Relaxed structures from a DFT study of Hf(NEtMe)4 adsorbed on fluorinated rutile SnO2(110), with 4.7 terminal F and 4.7 bridging F per nm²

They can include metastable forms and reference structures, such as a clean host or a free molecule. Learned potentials proposed many of the starting structures, and made any amorphous part.

A slab (C12F32H32HfN4O112Sn64), relaxed in r2SCAN+rVV10 with the first 104 atoms held:
257
Lattice="14.4465 0 0 -6.2327 11.8843 0 0 0 38" pbc="T T F"
F 0.001 -0.001 5
F 2.834 1.485 5
F 5.666 2.97 5
F 8.499 4.456 5
F -3.115 5.941 5
F -0.283 7.427 5
F 2.55 8.912 5
F 5.382 10.398 5
F 7.221 0.004 5.769
F 10.053 1.489 5.769
F -1.56 2.974 5.769
F 1.272 4.46 5.769
F 4.104 5.946 5.769
F 6.937 7.431 5.769
F -4.677 8.917 5.769
F -1.844 10.402 5.769
Sn -0.003 0.004 6.896
Sn 2.83 1.49 6.896
Sn 5.662 2.975 6.896
Sn 8.495 4.461 6.896
Sn -3.119 5.946 6.896
Sn -0.287 7.432 6.896
Sn 2.546 8.918 6.896
Sn 5.378 10.403 6.896
O 12.404 0.45 7.004
O 4.869 1.046 7.01
O 0.79 1.935 7.004
O 7.701 2.531 7.01
O 3.623 3.421 7.004
O 10.534 4.017 7.01
O 6.455 4.906 7.004
O -1.08 5.502 7.01
O 9.288 6.392 7.004
O 1.752 6.988 7.01
O -2.326 7.877 7.004
O 4.585 8.473 7.01
O 0.506 9.363 7.004
O 7.417 9.959 7.01
O 3.339 10.848 7.004
O -4.197 11.444 7.01
Sn 8.637 0.747 7.099
Sn 11.469 2.233 7.099
Sn -0.145 3.718 7.099
Sn 2.688 5.204 7.099
Sn 5.52 6.689 7.099
Sn 8.353 8.175 7.099
Sn -3.261 9.661 7.099
Sn -0.429 11.146 7.099
O 7.22 0.006 8.351
O 10.052 1.491 8.351
O -1.562 2.977 8.351
O 1.271 4.463 8.351
O 4.103 5.948 8.351
O 6.936 7.434 8.351
O -4.678 8.919 8.351
O -1.845 10.405 8.351
O -0.003 0.005 8.982
O 2.829 1.491 8.982
O 5.662 2.977 8.982
O 8.494 4.462 8.982
O -3.12 5.948 8.982
O -0.287 7.433 8.982
O 2.546 8.919 8.982
O 5.378 10.404 8.982
Sn 1.414 0.747 10.277
Sn 4.246 2.232 10.277
Sn 7.079 3.718 10.277
Sn 9.912 5.204 10.277
Sn -1.702 6.689 10.277
Sn 1.13 8.175 10.277
Sn 3.963 9.66 10.277
Sn 6.795 11.146 10.277
Sn 7.221 0.004 10.414
O 5.2 0.414 10.362
O 12.073 1.081 10.362
Sn 10.053 1.49 10.414
O 8.033 1.899 10.362
O 0.459 2.567 10.362
Sn -1.561 2.976 10.414
O 10.865 3.385 10.362
O 3.292 4.052 10.362
Sn 1.272 4.461 10.414
O -0.749 4.87 10.362
O 6.125 5.538 10.362
Sn 4.104 5.947 10.414
O 2.084 6.356 10.362
O 8.957 7.024 10.362
Sn 6.937 7.432 10.414
O 4.916 7.842 10.362
O -2.657 8.509 10.362
Sn -4.677 8.918 10.414
O 7.749 9.327 10.362
O 0.176 9.995 10.362
Sn -1.845 10.403 10.414
O -3.865 10.813 10.362
O 3.008 11.48 10.362
O -0.003 0.005 11.594
O 2.83 1.49 11.594
O 5.662 2.976 11.594
O 8.495 4.461 11.594
O -3.119 5.947 11.594
O -0.286 7.433 11.594
O 2.546 8.918 11.594
O 5.378 10.404 11.594
O 7.229 0.009 12.456
O 10.064 1.497 12.47
O 12.883 2.976 12.473
O 1.271 4.464 12.469
O 4.104 5.949 12.469
O 6.938 7.434 12.473
O 9.758 8.912 12.47
O -1.854 10.397 12.456
Sn 14.442 0.005 13.631
Sn 2.828 1.49 13.622
Sn 5.664 2.978 13.623
Sn 8.495 4.462 13.632
Sn 11.324 5.945 13.628
Sn -0.289 7.432 13.617
Sn 2.55 8.921 13.619
Sn 5.381 10.405 13.632
O 12.423 0.415 13.73
O 4.852 1.079 13.713
O 0.809 1.897 13.727
O 7.685 2.566 13.719
O 3.644 3.382 13.734
O 10.514 4.051 13.73
O 6.476 4.869 13.729
O -1.103 5.54 13.73
O 9.305 6.356 13.728
O 1.732 7.03 13.738
O -2.311 7.842 13.719
O 4.568 8.513 13.728
O 0.525 9.33 13.715
O 7.399 9.995 13.732
O 3.36 10.818 13.716
Sn -0.429 11.146 13.73
O -4.216 11.477 13.718
Sn 8.649 0.754 13.76
Sn 11.471 2.234 13.796
Sn -0.146 3.718 13.781
Sn 2.689 5.205 13.781
Sn 5.522 6.691 13.783
Sn 8.35 8.174 13.794
Sn -3.274 9.655 13.763
O 7.215 0.003 15.064
O 10.039 1.482 15.123
O -1.561 2.974 15.113
O 1.271 4.459 15.097
O 4.107 5.948 15.101
O 6.939 7.433 15.116
O -4.666 8.923 15.121
O -1.84 10.408 15.066
O 2.839 1.462 15.711
O 5.684 2.954 15.718
O 8.501 4.446 15.734
O 11.308 5.959 15.725
O -0.309 7.457 15.706
O 2.548 8.958 15.71
O 5.372 10.424 15.734
O 8.217 11.874 15.73
Sn 4.238 2.251 16.929
Sn -1.706 6.681 16.939
Sn 1.141 8.165 16.902
Sn 1.411 0.753 16.955
Sn 7.076 3.725 16.967
Sn 9.908 5.202 16.982
Sn 3.968 9.661 16.967
Sn 6.797 11.148 16.981
Sn 7.21 0.002 17.092
O 5.181 0.444 17.144
O 12.084 1.045 17.142
O 0.482 2.535 17.117
O 10.84 3.416 17.139
O 3.308 4.025 17.102
O -0.767 4.91 17.102
O 6.138 5.502 17.123
O 2.064 6.392 17.081
O 8.983 6.993 17.147
O 4.895 7.88 17.115
O 7.743 9.367 17.148
O 0.192 9.962 17.129
Sn -1.842 10.405 17.098
Sn 10.051 1.49 17.203
O 7.981 1.906 17.19
Sn -1.56 2.977 17.189
Sn 1.27 4.464 17.17
Sn 4.103 5.951 17.177
Sn 6.936 7.433 17.193
O -2.608 8.494 17.17
Sn -4.675 8.917 17.2
O -3.849 10.856 17.18
O 2.983 11.434 17.195
F 0.018 0.008 18.333
F 2.847 1.515 18.297
F 5.644 2.968 18.321
F 8.487 4.446 18.338
F -3.102 5.966 18.332
F -0.261 7.439 18.305
F 2.519 8.898 18.313
F 5.365 10.406 18.337
F 9.975 1.457 19.13
F -1.555 2.994 19.107
F 1.263 4.508 19.093
F 4.063 5.964 19.098
F 6.936 7.438 19.11
F -4.553 8.954 19.134
F -1.646 10.468 19.149
F 0.706 11.735 19.161
H -1.304 7.544 20.179
H -3.589 11.099 20.162
H 2.072 0.873 20.332
H 6.314 1.935 20.285
H 0.712 7.924 20.305
H 1.851 10.145 20.348
H 4.292 3.22 20.403
H 8.051 1.991 20.599
H 2.574 2.935 20.676
C 2.638 0.081 20.823
H -2.595 8.52 20.841
Hf -0.555 11.364 20.845
H 2.823 8.84 20.956
C 7.069 1.901 21.08
C -1.628 8.078 21.065
N 3.987 0.526 21.175
C 3.544 3.009 21.168
C 0.756 8.481 21.238
C 1.934 9.434 21.172
N -0.599 9.106 21.341
H 6.876 2.786 21.695
H -4.155 11.702 21.733
H 3.504 3.877 21.828
N 6.96 0.659 21.852
H -1.701 7.366 21.891
C 3.908 1.764 21.97
H 0.876 7.738 22.033
H 2.123 9.988 22.089
H -2.863 10.081 22.096
H 8.97 0.641 22.442
H 4.864 1.914 22.472
N -0.811 9.875 22.615
H 3.156 1.609 22.76
C 7.967 0.581 22.892
C -2.246 9.919 22.971
H 1.663 11.488 23.375
H -2.555 8.994 23.467
H 1.005 9.353 23.53
H 8.047 2.651 23.571
H -2.39 10.768 23.634
C -0.049 9.376 23.784
C 7.837 1.658 23.967
H -0.369 8.348 23.999
H 6.829 1.668 24.388
H -0.147 11.316 24.732
H 8.548 1.469 24.774
C -0.256 10.265 24.999
H -1.232 10.121 25.459
H 0.502 10.023 25.745

A slab (C12F32H32HfN4O112Sn64), relaxed in r2SCAN+rVV10 with the first 104 atoms held:
257
Lattice="14.4465 0 0 -6.2327 11.8843 0 0 0 38" pbc="T T F"
F 0.001 -0.001 5
F 2.834 1.485 5
F 5.666 2.97 5
F 8.499 4.456 5
F -3.115 5.941 5
F -0.283 7.427 5
F 2.55 8.912 5
F 5.382 10.398 5
F 7.221 0.004 5.769
F 10.053 1.489 5.769
F -1.56 2.974 5.769
F 1.272 4.46 5.769
F 4.104 5.946 5.769
F 6.937 7.431 5.769
F -4.677 8.917 5.769
F -1.844 10.402 5.769
Sn -0.003 0.004 6.896
Sn 2.83 1.49 6.896
Sn 5.662 2.975 6.896
Sn 8.495 4.461 6.896
Sn -3.119 5.946 6.896
Sn -0.287 7.432 6.896
Sn 2.546 8.918 6.896
Sn 5.378 10.403 6.896
O 12.404 0.45 7.004
O 4.869 1.046 7.01
O 0.79 1.935 7.004
O 7.701 2.531 7.01
O 3.623 3.421 7.004
O 10.534 4.017 7.01
O 6.455 4.906 7.004
O -1.08 5.502 7.01
O 9.288 6.392 7.004
O 1.752 6.988 7.01
O -2.326 7.877 7.004
O 4.585 8.473 7.01
O 0.506 9.363 7.004
O 7.417 9.959 7.01
O 3.339 10.848 7.004
O -4.197 11.444 7.01
Sn 8.637 0.747 7.099
Sn 11.469 2.233 7.099
Sn -0.145 3.718 7.099
Sn 2.688 5.204 7.099
Sn 5.52 6.689 7.099
Sn 8.353 8.175 7.099
Sn -3.261 9.661 7.099
Sn -0.429 11.146 7.099
O 7.22 0.006 8.351
O 10.052 1.491 8.351
O -1.562 2.977 8.351
O 1.271 4.463 8.351
O 4.103 5.948 8.351
O 6.936 7.434 8.351
O -4.678 8.919 8.351
O -1.845 10.405 8.351
O -0.003 0.005 8.982
O 2.829 1.491 8.982
O 5.662 2.977 8.982
O 8.494 4.462 8.982
O -3.12 5.948 8.982
O -0.287 7.433 8.982
O 2.546 8.919 8.982
O 5.378 10.404 8.982
Sn 1.414 0.747 10.277
Sn 4.246 2.232 10.277
Sn 7.079 3.718 10.277
Sn 9.912 5.204 10.277
Sn -1.702 6.689 10.277
Sn 1.13 8.175 10.277
Sn 3.963 9.66 10.277
Sn 6.795 11.146 10.277
Sn 7.221 0.004 10.414
O 5.2 0.414 10.362
O 12.073 1.081 10.362
Sn 10.053 1.49 10.414
O 8.033 1.899 10.362
O 0.459 2.567 10.362
Sn -1.561 2.976 10.414
O 10.865 3.385 10.362
O 3.292 4.052 10.362
Sn 1.272 4.461 10.414
O -0.749 4.87 10.362
O 6.125 5.538 10.362
Sn 4.104 5.947 10.414
O 2.084 6.356 10.362
O 8.957 7.024 10.362
Sn 6.937 7.432 10.414
O 4.916 7.842 10.362
O -2.657 8.509 10.362
Sn -4.677 8.918 10.414
O 7.749 9.327 10.362
O 0.176 9.995 10.362
Sn -1.845 10.403 10.414
O -3.865 10.813 10.362
O 3.008 11.48 10.362
O -0.003 0.005 11.594
O 2.83 1.49 11.594
O 5.662 2.976 11.594
O 8.495 4.461 11.594
O -3.119 5.947 11.594
O -0.286 7.433 11.594
O 2.546 8.918 11.594
O 5.378 10.404 11.594
O 7.221 0.005 12.472
O 10.041 1.484 12.469
O 12.877 2.973 12.454
O 1.281 4.468 12.455
O 4.117 5.954 12.469
O 6.936 7.433 12.474
O -4.676 8.917 12.47
O -1.847 10.402 12.469
Sn 14.441 0.004 13.625
Sn 2.831 1.491 13.621
Sn 5.664 2.978 13.628
Sn 8.494 4.461 13.632
Sn 11.324 5.946 13.622
Sn -0.284 7.434 13.621
Sn 2.548 8.92 13.63
Sn 5.379 10.405 13.634
O 12.421 0.417 13.716
O 4.85 1.085 13.728
O 0.807 1.902 13.712
O 7.683 2.567 13.729
O 3.642 3.389 13.716
Sn -0.144 3.719 13.727
O 10.515 4.05 13.716
O 6.475 4.872 13.731
O -1.098 5.535 13.716
O 9.307 6.354 13.729
O 1.737 7.023 13.716
O -2.305 7.837 13.739
O 4.568 8.511 13.733
O 0.528 9.325 13.729
O 7.397 9.997 13.728
O 3.359 10.814 13.733
O -4.219 11.484 13.736
Sn 8.633 0.746 13.793
Sn 11.458 2.228 13.756
Sn 2.701 5.212 13.759
Sn 5.524 6.693 13.795
Sn 8.352 8.176 13.783
Sn -3.262 9.661 13.784
Sn -0.429 11.147 13.78
O 7.22 0.003 15.109
O 10.067 1.501 15.116
O -1.555 2.978 15.064
O 1.265 4.461 15.063
O 4.09 5.945 15.119
O 6.936 7.435 15.115
O 9.766 8.918 15.103
O -1.844 10.405 15.099
O 14.416 0.031 15.723
O 2.817 1.52 15.708
O 5.654 2.998 15.723
O 8.506 4.444 15.732
O 11.332 5.91 15.718
O -0.262 7.403 15.712
O 2.557 8.901 15.728
O 5.378 10.427 15.736
Sn 1.421 0.73 16.929
Sn 4.25 2.23 16.945
Sn -1.711 6.702 16.918
Sn 7.076 3.721 16.974
Sn 9.905 5.208 16.97
Sn 1.128 8.182 16.956
Sn 3.964 9.666 16.971
Sn 6.798 11.146 16.983
O 5.178 0.448 17.109
O 8.012 1.937 17.12
O 0.48 2.539 17.144
Sn -1.551 2.98 17.09
Sn 1.272 4.459 17.09
O 6.133 5.503 17.14
O 8.978 6.989 17.117
O 4.891 7.875 17.138
O -2.638 8.476 17.089
O 7.735 9.368 17.126
O 0.19 9.954 17.113
O -3.882 10.843 17.098
O 3.031 11.452 17.128
Sn 7.218 0.004 17.186
O 12.118 1.078 17.2
Sn 10.045 1.497 17.189
O 10.893 3.434 17.193
O 3.278 4.012 17.169
O -0.762 4.899 17.151
Sn 4.105 5.951 17.196
O 2.033 6.368 17.185
Sn 6.937 7.436 17.192
Sn -4.677 8.916 17.179
Sn -1.845 10.404 17.174
F 0.018 0.037 18.335
F 2.82 1.479 18.289
F 5.644 2.976 18.324
F 8.506 4.457 18.333
F -3.096 5.961 18.328
F -0.322 7.422 18.312
F 2.539 8.911 18.328
F 5.378 10.42 18.34
F 10.065 1.548 19.112
F 3.998 5.908 19.127
F 6.931 7.431 19.109
F -4.642 8.916 19.099
F -1.855 10.391 19.098
F 0.98 11.874 19.103
F -1.248 3.075 19.174
F 1.099 4.34 19.157
H 12.338 1.086 19.852
H 1.501 6.656 20.004
H 3.898 2.349 20.256
H 3.096 3.916 20.294
H -2.27 5.503 20.306
H 2.728 0.436 20.412
H 1.051 8.305 20.432
Hf 0.162 3.22 20.744
H -0.963 7.241 20.662
C 3.203 2.97 20.829
C 1.157 7.29 20.82
C 12.474 0.853 20.902
N 1.921 2.28 20.999
H 6.59 11.699 20.987
H 1.153 0.339 21.174
C 2.121 0.84 21.23
C -1.972 5.206 21.308
C -0.204 6.854 21.34
H 11.484 0.918 21.363
H 12.202 4.156 21.446
N -0.504 5.386 21.392
N 13.434 1.76 21.516
H 1.938 7.319 21.575
H 3.688 3.18 21.79
H 1.985 5.095 21.906
H -2.504 5.824 22.036
H -0.428 7.285 22.324
C 2.81 0.502 22.547
H 3.801 0.955 22.609
N 0.05 4.625 22.553
H -3.294 11.305 22.617
H 14.218 0.341 22.858
C -0.691 1.34 22.879
C 1.435 5.078 22.85
H 1.396 6.106 23.222
H 0.076 2.009 23.29
H 2.222 0.832 23.407
H 2.117 3.145 23.532
H 11.88 0.483 23.567
H -1.784 4.33 23.554
C 12.558 1.295 23.826
H 11.985 2.224 23.791
C 2.145 4.187 23.849
C -0.778 4.673 23.765
H 3.189 4.497 23.894
H -0.803 5.687 24.176
H -0.343 4 24.497
H 12.895 1.133 24.852
H 1.735 4.277 24.854

A slab (C12F32H32HfN4O112Sn64), relaxed in r2SCAN+rVV10 with the first 104 atoms held:
257
Lattice="14.4465 0 0 -6.2327 11.8843 0 0 0 38" pbc="T T F"
F 0.001 -0.001 5
F 2.834 1.485 5
F 5.666 2.97 5
F 8.499 4.456 5
F -3.115 5.941 5
F -0.283 7.427 5
F 2.55 8.912 5
F 5.382 10.398 5
F 7.221 0.004 5.769
F 10.053 1.489 5.769
F -1.56 2.974 5.769
F 1.272 4.46 5.769
F 4.104 5.946 5.769
F 6.937 7.431 5.769
F -4.677 8.917 5.769
F -1.844 10.402 5.769
Sn -0.003 0.004 6.896
Sn 2.83 1.49 6.896
Sn 5.662 2.975 6.896
Sn 8.495 4.461 6.896
Sn -3.119 5.946 6.896
Sn -0.287 7.432 6.896
Sn 2.546 8.918 6.896
Sn 5.378 10.403 6.896
O 12.404 0.45 7.004
O 4.869 1.046 7.01
O 0.79 1.935 7.004
O 7.701 2.531 7.01
O 3.623 3.421 7.004
O 10.534 4.017 7.01
O 6.455 4.906 7.004
O -1.08 5.502 7.01
O 9.288 6.392 7.004
O 1.752 6.988 7.01
O -2.326 7.877 7.004
O 4.585 8.473 7.01
O 0.506 9.363 7.004
O 7.417 9.959 7.01
O 3.339 10.848 7.004
O -4.197 11.444 7.01
Sn 8.637 0.747 7.099
Sn 11.469 2.233 7.099
Sn -0.145 3.718 7.099
Sn 2.688 5.204 7.099
Sn 5.52 6.689 7.099
Sn 8.353 8.175 7.099
Sn -3.261 9.661 7.099
Sn -0.429 11.146 7.099
O 7.22 0.006 8.351
O 10.052 1.491 8.351
O -1.562 2.977 8.351
O 1.271 4.463 8.351
O 4.103 5.948 8.351
O 6.936 7.434 8.351
O -4.678 8.919 8.351
O -1.845 10.405 8.351
O -0.003 0.005 8.982
O 2.829 1.491 8.982
O 5.662 2.977 8.982
O 8.494 4.462 8.982
O -3.12 5.948 8.982
O -0.287 7.433 8.982
O 2.546 8.919 8.982
O 5.378 10.404 8.982
Sn 1.414 0.747 10.277
Sn 4.246 2.232 10.277
Sn 7.079 3.718 10.277
Sn 9.912 5.204 10.277
Sn -1.702 6.689 10.277
Sn 1.13 8.175 10.277
Sn 3.963 9.66 10.277
Sn 6.795 11.146 10.277
Sn 7.221 0.004 10.414
O 5.2 0.414 10.362
O 12.073 1.081 10.362
Sn 10.053 1.49 10.414
O 8.033 1.899 10.362
O 0.459 2.567 10.362
Sn -1.561 2.976 10.414
O 10.865 3.385 10.362
O 3.292 4.052 10.362
Sn 1.272 4.461 10.414
O -0.749 4.87 10.362
O 6.125 5.538 10.362
Sn 4.104 5.947 10.414
O 2.084 6.356 10.362
O 8.957 7.024 10.362
Sn 6.937 7.432 10.414
O 4.916 7.842 10.362
O -2.657 8.509 10.362
Sn -4.677 8.918 10.414
O 7.749 9.327 10.362
O 0.176 9.995 10.362
Sn -1.845 10.403 10.414
O -3.865 10.813 10.362
O 3.008 11.48 10.362
O -0.003 0.005 11.594
O 2.83 1.49 11.594
O 5.662 2.976 11.594
O 8.495 4.461 11.594
O -3.119 5.947 11.594
O -0.286 7.433 11.594
O 2.546 8.918 11.594
O 5.378 10.404 11.594
O 7.228 0.008 12.459
O 10.062 1.494 12.47
O 12.884 2.975 12.471
O 1.272 4.46 12.467
O 4.103 5.947 12.467
O 6.938 7.432 12.469
O 9.761 8.914 12.468
O -1.85 10.401 12.458
Sn -0.003 0.003 13.631
Sn 2.828 1.489 13.622
Sn 5.665 2.975 13.622
Sn 8.496 4.463 13.63
Sn -3.119 5.946 13.633
Sn -0.29 7.431 13.623
Sn 2.547 8.918 13.619
Sn 5.38 10.406 13.627
O 12.426 0.415 13.725
O 4.851 1.078 13.711
O 0.81 1.896 13.725
O 7.687 2.566 13.713
O 3.644 3.38 13.73
O 10.515 4.053 13.727
O 6.476 4.869 13.725
O -1.101 5.539 13.724
O 9.309 6.357 13.726
O 1.729 7.025 13.729
O -2.31 7.843 13.713
O 4.567 8.512 13.723
O 0.523 9.329 13.711
O 7.399 9.994 13.723
O 3.358 10.816 13.714
Sn -0.426 11.147 13.742
O -4.214 11.477 13.713
Sn 8.646 0.753 13.766
Sn 11.471 2.234 13.792
Sn -0.146 3.717 13.781
Sn 2.687 5.203 13.78
Sn 5.521 6.69 13.779
Sn 8.351 8.174 13.788
Sn -3.268 9.657 13.76
O 7.214 0.008 15.076
O 10.043 1.484 15.117
O 12.884 2.977 15.108
O 1.269 4.458 15.095
O 4.104 5.948 15.093
O 6.939 7.43 15.103
O -4.664 8.928 15.11
O -1.837 10.402 15.074
O 2.84 1.454 15.71
O 5.686 2.944 15.707
O 8.505 4.448 15.724
O -3.124 5.964 15.732
O -0.318 7.459 15.715
O 2.534 8.944 15.698
O 5.373 10.427 15.719
O -6.222 11.867 15.727
Sn 4.241 2.24 16.924
Sn 1.132 8.159 16.919
Sn 3.966 9.658 16.936
Sn 1.413 0.748 16.959
Sn 7.077 3.726 16.953
Sn 9.911 5.205 16.974
Sn -1.702 6.684 16.975
Sn 6.795 11.147 16.973
Sn 7.217 0.013 17.119
O 12.086 1.044 17.127
O 0.481 2.529 17.1
O 10.84 3.415 17.133
O 3.313 4.018 17.081
O -0.762 4.908 17.113
O 6.138 5.501 17.103
O 2.061 6.384 17.081
O 8.98 6.994 17.123
O 4.896 7.877 17.09
O 7.733 9.364 17.113
O 0.207 9.972 17.139
Sn -1.829 10.397 17.111
O 5.183 0.435 17.151
Sn 10.055 1.49 17.195
O 7.991 1.917 17.168
Sn -1.559 2.977 17.185
Sn 1.274 4.455 17.171
Sn 4.102 5.949 17.167
Sn 6.934 7.432 17.179
O -2.617 8.497 17.183
Sn 9.764 8.921 17.181
O -3.836 10.857 17.188
O 2.99 11.435 17.171
F 0.014 0.001 18.324
F 2.843 1.511 18.301
F 5.637 2.975 18.288
F 8.483 4.453 18.322
F -3.118 5.957 18.333
F -0.275 7.454 18.318
F 2.546 8.877 18.261
F 5.361 10.4 18.315
F 9.973 1.426 19.119
F -1.555 2.97 19.099
F 1.31 4.453 19.09
F 4.077 5.955 19.088
F 6.922 7.433 19.094
F -4.653 8.972 19.105
F 7.032 0.004 19.187
F -1.536 10.402 19.169
H 1.858 7.717 20.191
H 2.904 11.044 20.154
H 6.71 2.221 20.331
H 3.462 9.358 20.272
H 4.026 2.762 20.431
H -2.798 9.065 20.365
H -3.33 11.365 20.548
H 2.457 1.205 20.64
C 2.83 10.122 20.736
N 4.516 0.807 20.846
H 6.073 3.805 20.767
N 1.456 9.663 20.831
Hf -0.261 10.937 20.827
C 3.129 0.433 21.028
C 1.386 8.223 21.047
C 4.684 2.208 21.122
C 6.099 2.754 21.059
H 0.338 7.917 21.064
C -2.604 8.884 21.415
H -2.465 7.804 21.565
H 3.277 10.314 21.719
H 8.487 0.496 21.791
N -1.442 9.614 21.891
H 6.591 2.697 22.026
H -3.512 9.167 21.963
H 2.891 0.33 22.101
H 4.242 2.435 22.114
H 3.174 7.91 22.246
C 2.102 7.722 22.304
H 1.959 6.644 22.389
N 6.584 0.074 22.551
C 7.949 0.55 22.739
H 7.942 1.605 23.036
H -0.752 8.058 23.103
H 1.711 8.199 23.204
C -1.029 9.118 23.203
H 4.7 0.129 23.452
H -0.13 9.652 23.515
H 2.394 10.563 23.618
C 5.726 0.43 23.652
H 9.742 0.041 23.828
H 5.749 1.515 23.832
C 2.458 11.633 23.815
H -2.936 8.554 24.095
C -2.102 9.228 24.287
H -2.497 10.242 24.359
H -0.189 11.83 24.584
H 2.043 11.828 24.804
H -1.672 8.96 25.253
